crystal & symmetry & case & functional & remark & d(Al–Al) (most elongated Al–Al bond, tensile strain ε = 20%) [Å] & d(Al–Al) (most elongated Al–Al bond, tensile strain ε = 22.5%) [Å] & d(Al–Al) (most elongated Al–Al bond, tensile strain ε = 25%) [Å] & d(Al–Al) (most elongated Al–Al bond, tensile strain ε = 27.5%) [Å] & d(Al–Al) (most elongated Al–Al bond, tensile strain ε = 30%) [Å] & d(Al–Al) (most elongated Al–Al bond, tensile strain ε = 32.5%) [Å] \\
\hline
aluminium (Al) & No. 225 & relaxed [111] tensile loading at a fixed hydrostatic pressure of 8 GPa, with the pressurized crystal as the stress and strain reference & r2SCAN & past the first instability in r2SCAN & 3.106 & 3.153 & 3.201 & 3.249 & 3.298 & 3.346 \\